Computed values

[BEEF-vdW on rescaled rev-vdW-DF2 geometries] Si in place of one Ti atom 0.2 Å below the TiN(100) surface (remark: the same calculation in rev-vdW-DF2 missed its lab check on pure metals; reference state: run without spin, though it may be magnetic): segregation energy (from the like site 4.2 Å deep, negative if this site is favored) = -0.23 eV
[RPBE on r2SCAN geometries] Nb (Im-3m, no. 229), substitutional Cr on the Nb site at the maximum of the generalized stacking fault energy (GSFE) curve for 1/2[1-11] slip on the (110) plane (remark: not checked against measurements; this method finds another magnetic state): segregation energy (on the site nearest the fault plane, negative if bound) = 0.047 eV, segregation energy (on the lowest site near the fault, negative if bound) = -0.006 eV
[r2SCAN+rVV10 on rescaled rev-vdW-DF2 geometries] one Nb atom filling a single Al vacancy in the top atomic layer of the Al-terminated (100) facet of NiAl (remark: the same calculation in rev-vdW-DF2 missed its lab check on pure metals): segregation energy (from the like site 5.7 Å deep, negative if this site is favored) = -0.56 eV
[RPBE on rescaled rev-vdW-DF2 geometries] Ir in place of one Co atom 3.0 Å below the Co/Si-terminated CoSi(100) surface (remark: the same calculation in rev-vdW-DF2 missed its lab check on pure metals): segregation energy (from the like site 4.3 Å deep, negative if this site is favored) = -0.09 eV
[PBEsol on rescaled r2SCAN geometries (VASP)] SiC (F-43m, no. 216), substitutional S on the Si site at the (111) intrinsic stacking fault, in the q = 0 charge state (remark: not checked against measurements; a lower structure may be missing): segregation energy (on the site nearest the fault plane, negative if bound) = 0.103 eV, segregation energy (on the lowest site near the fault, negative if bound) = 0.062 eV
[RPBE on r2SCAN geometries] Au (Fm-3m, no. 225), substitutional Cr on the Au site at the maximum of the generalized stacking fault energy (GSFE) curve for 1/6[11-2] slip on the (111) plane (remark: not checked against measurements): segregation energy (on the site nearest the fault plane, negative if bound) = 0.061 eV, segregation energy (on the lowest site near the fault, negative if bound) = 0.002 eV
[RPBE on r2SCAN geometries] Ru (Fm-3m, no. 225), iridium on a ruthenium site at a coherent twin boundary (CTB) on (111) (remark: not checked against measurements): segregation energy (on the site nearest the fault plane, negative if bound) = 0.130 eV, segregation energy (on the lowest site near the fault, negative if bound) = 0.005 eV
[r2SCAN (VASP)] BAs (F-43m, no. 216), scandium on a boron site at a coherent twin boundary (CTB) on (111), rotation twin, q = 0 (remark: not checked against measurements; a lower structure may be missing): segregation energy (on the site nearest the fault plane, negative if bound) = 0.062 eV, segregation energy (on the lowest site near the fault, negative if bound) = -0.146 eV, change in the fault energy per 1% of sites (of the B sites, estimated for a dilute random solution) = 3.1 mJ/m²